DFT results

Formula; Case; Method; Remark; Result
ferroelectric orthorhombic HfO2; defect pair of a Mg atom occupying a Hf lattice site and a Ta atom occupying a Hf lattice site, charge 0, spin 1/2, about C1 symmetry, nucleus: Ta with 7 O at 1.86 to 2.22 Å, part of the defect, 3.49 Å from the atom with the most spin; HSE06; "this charge is never the stable one; the electron may be partly the host's own"; "net spin on the atom (in its Voronoi cell) -0.001 electrons; net d spin on the atom (in its PAW sphere) -0.001 electrons"
zinc-blende SiC; Au atom occupying a Si lattice site, 3C polytype, charge -2, spin 1/2, about Cs symmetry, nucleus: Si with 4 C at 1.84 to 1.91 Å, 1.84 Å from the atom with the most spin, mean of 2 alike; HSE06; -; "net spin on the atom (in its Voronoi cell) 0.012 electrons; net s spin on the atom (in its PAW sphere) -0.002 electrons; net p spin on the atom (in its PAW sphere) -0.004 electrons; net d spin on the atom (in its PAW sphere) 0.009 electrons"